DFT results

crystal; system; theory; remark; ε⊥^S (static, E ⊥ c); κ33 (static, fixed strain)
wurtzite GaN with Li on 8.33% of the cation sites and Zr on 16.7% of the cation sites; stress-free, one quasi-random Ga36Zr8Li4N48 cell; DFT (LDA); not checked against measurements; 11.34; 14.07